CdTe0.25S0.75 [P63mc], randomly mixed alloy / HSE06 / calculated band gap with spin-orbit coupling 1.57 eV / calculated gap bowing 1.88 eV / bowing with spin-orbit coupling 2.30 eV
Si0.119Ge0.881O2 [P42/mnm], randomly mixed alloy / HSE06 / calculated band gap with spin-orbit coupling 4.04 eV / calculated gap bowing 1.59 eV
Bi2SbTe3 [P-3m1] / r2SCAN+rVV10 / calculated band gap with spin-orbit coupling 0.00 eV
Zr0.5Hf0.5SiO4 [I41/amd], randomly mixed alloy / HSE06 / calculated band gap with spin-orbit coupling 6.64 eV / calculated least direct gap 6.94 eV / calculated gap bowing 0.96 eV
ZnAlGaO4 [Fd-3m], random alloy / HSE06 / calculated band gap with spin-orbit coupling 5.18 eV / calculated gap bowing 0.48 eV
Cu2ZnSi0.667Ge0.333Te4 [I-42m], random alloy / HSE06 / calculated band gap with spin-orbit coupling 0.60 eV / calculated least direct gap 0.88 eV / calculated gap bowing 0.31 eV
WTe0.273S1.727 [R3m], randomly mixed alloy / HSE06 / calculated band gap with spin-orbit coupling 1.50 eV / calculated least direct gap 2.11 eV / calculated gap bowing -0.43 eV
ZrS1.5Se1.5 [P21/m], randomly mixed alloy / HSE06 / calculated band gap with spin-orbit coupling 1.57 eV / calculated least direct gap 1.69 eV / calculated gap bowing 0.27 eV